Computed values

With DFT-PBE, we obtain for cubic Al12Ta(001) surface (Im-3) (11.5 Å thick layer) a DOS within ~0.2 eV of EF of 0.424 states/eV per atom.